Compound & Case & Method & Remark & Nuclear quadrupole coupling constant C_Q of ¹⁷O [MHz] \\
\hline
amorphous InGaZnO4 of low density (4.75 g/cm³) & O atom (bonded to 1 In, 1 Ga and 1 Zn; 3.80 Å from the defect) at interstitial H (charge -1; as a hydroxyl; nearest metals Ga at 2.4 Å, In at 2.5 Å, In at 2.6 Å, In at 2.8 Å and Ga at 3.0 Å) & LAK on r2SCAN geometries & such values missed their lab check; a learned potential made the glass; it may ionize in a larger cell; metals trap two of the electrons, and in HSE06 such forms are almost never as stable as charge +1 & 4.23 \\